Simulation summary

CsCd2F6 [P-31m, trigonal]; DFT (r2SCAN); states at the Fermi level per eV per atom of its element (Cd 4d) 0.42; states at the Fermi level per eV per atom of its element (F 2p) 0.57
Ba5Al2Sn5 [C2/m, monoclinic]; DFT (r2SCAN); states at the Fermi level per eV per atom of its element (Ba 5d) 0.32; states at the Fermi level per eV per atom of its element (Al 3p) 0.25; states at the Fermi level per eV per atom of its element (Sn 5s) 0.028; states at the Fermi level per eV per atom of its element (Sn 5p) 0.46
Am2O2I [C2/m]; DFT (r2SCAN); states at the Fermi level per eV per atom of its element (Am 6d) 0.048; states at the Fermi level per eV per atom of its element (Am 5f) 0.88; states at the Fermi level per eV per atom of its element (O 2p) 0.066; states at the Fermi level per eV per atom of its element (I 5p) 0.024
Ti2Al [Pnma]; DFT (r2SCAN); states at the Fermi level per eV per atom of its element (Ti 3d) 0.68; states at the Fermi level per eV per atom of its element (Al 3p) 0.13
Rh2PtSn [P4/mmm, tetragonal]; DFT (r2SCAN); states at the Fermi level per eV per atom of its element (Rh 4d) 0.83; states at the Fermi level per eV per atom of its element (Pt 5d) 0.42; states at the Fermi level per eV per atom of its element (Sn 5s) 0.24; states at the Fermi level per eV per atom of its element (Sn 5p) 0.19
Mg5NiCu4 [P4/mmm]; DFT (r2SCAN); states at the Fermi level per eV per atom of its element (Ni 3d) 0.62; states at the Fermi level per eV per atom of its element (Cu 3d) 0.060
Y3PdCu2 [Cmmm, orthorhombic]; DFT (r2SCAN); states at the Fermi level per eV per atom of its element (Y 4d) 0.79; states at the Fermi level per eV per atom of its element (Pd 4d) 0.19; states at the Fermi level per eV per atom of its element (Cu 3d) 0.11
CaCo5P3 [Cmcm, orthorhombic]; DFT (r2SCAN); states at the Fermi level per eV per atom of its element (Ca 3d) 0.10; states at the Fermi level per eV per atom of its element (Co 3d) 0.50; states at the Fermi level per eV per atom of its element (P 3p) 0.10